Calculated properties

| crystal | symmetry | method | remark | result |
|---|---|---|---|---|
| BaZnOSe | P3m1 | r²SCAN+SOC | - | SO split-off energy 0.29 eV; valence-band spin splitting Δ_v 0.00 meV; conduction-band spin splitting 0.00 meV; conduction-band spin-splitting coefficient α 0.15 eV Å |
| Sn6Mn6Sm | #191 | r²SCAN | - | average Bader volume of Sm 19.5 Å³; average Bader volume of Mn 14.6 Å³; average Bader volume of Sn 25.4 Å³ |
| Al2Ni4LaCa2 | #12 | r²SCAN | - | DOS(E_F) 0.60 per eV per atom |
| TlLiNaCl3 | #11 | r²SCAN+rVV10 shifted to the HSE06 gap | - | direct optical absorption onset E_onset at 1 μm⁻¹ 5.12 eV; theoretical optical absorption onset relative to E_g 0.04 eV; direct optical absorption onset E_onset at 10 μm⁻¹ 5.62 eV; optical absorption coefficient for vertical transitions at a wavelength of 589 nm 0.00 per μm; ideal PCE at 0.5 μm absorber thickness (direct transitions only) 0.0 % |
| InFeAc2O6 | #12 | r²SCAN+U | - | formation energy relative to the convex hull 31 meV per atom; mass density 8.73 g/cm^3; formation energy with SOC -2.828 eV per atom |
| CrRbCs2Cl6 | #225 | r²SCAN+SOC | - | MAE per unit volume -0.0045 MJ/m³; E_MAE -0.0088 meV per magnetic atom |
| ZnTeO4 | #13 | r²SCAN | - | electron effective mass 0.28 mₑ |
| Bi2InNa3 | #14 | r²SCAN+rVV10 | - | theoretical SOC-corrected band gap 0.12 eV |
| VCoGa | P63/mmc | r²SCAN | - | imaginary part of the interband dielectric function at 3 eV 13; imaginary part of the interband dielectric function at 5 eV 8.2 |
| PdNi3Sr2As4 | #115 | r²SCAN | - | formation enthalpy -0.74 eV per atom |
| SnPtSrGe2 | #107 | r²SCAN | - | nearest-neighbour Pt–Ge distance 2.52 Å; nearest-neighbour Pt–Sn distance 2.64 Å; nearest-neighbour Sr–Sn distance 3.46 Å |
| Al12Ir6Ba | #166 | r²SCAN | - | principal EFG component V_zz at the Ba site 4.94 ×10²¹ V/m²; η_Q(Ba) 0.00; abs(C_Q) for Ba 28.2 MHz; highest NQR transition frequency for Ba 14.1 MHz |
| Au2AcRbSb2 | #164 | r²SCAN+rVV10 | - | nearest-neighbour Au–Sb distance 2.74 Å; nearest-neighbour Ac–Au distance 3.40 Å; nearest-neighbour Rb–Sb distance 3.77 Å |
| PaPdLiTe3 | #11 | r²SCAN+rVV10 shifted to the HSE06 gap | - | zero-frequency electronic refractive index 3.93; electronic contribution to the dielectric constant 15.5; real refractive index (589 nm) 3.88; optical birefringence (λ → ∞) 0.341; Δn at 589 nm 0.938; direct optical absorption onset E_onset at 1 μm⁻¹ 0.95 eV |
| NaTmS2 | R-3m | HSE | 4f levels left out | theoretical energy band gap 3.28 eV |
| CrNiP | P-62m | r²SCAN | - | unscreened Drude plasma energy 1.87 eV; ħω of the lowest plasmon 21.96 eV; solar energy absorption of an opaque layer 49 %; daylight transmittance of a 10 nm film 27 %; hyperbolic bandwidth 0.00 eV; average imaginary part of the interband relative permittivity (800–2500 nm) 30 |